Within HSE06, chalcopyrite CdSiAs$_{2}$ in I$\bar{4}$2d (remark: doubtful: it includes the strain energy of another functional's geometry) is found to have a ΔH$_{f}$ of -0.21 eV atom⁻¹. Experiment gives it a formation enthalpy of -74.5 kJ/mol.